Computed values

LAK ΔSCF on r²SCAN geometries predicts that an In atom (neighbours O at 2.03, 2.05, 2.11 and 2.12 Å; nearest metal Zn at 3.15 Å; 2.53 Å from the defect) at interstitial H (charge +1; as a hydroxyl; nearest metals In at 2.5 Å, In at 2.7 Å, In at 2.8 Å, Zn at 2.9 Å and Zn at 3.1 Å) in amorphous oxide with a metal composition of In:Ga:Zn = 2:1:3 (remark: not checked against measurements; a learned potential made the glass; without the cell's charged background, about 0.2 eV higher per unit of positive charge) has an In 3d binding energy relative to the average for indium in the defect-free film of 0.58 eV.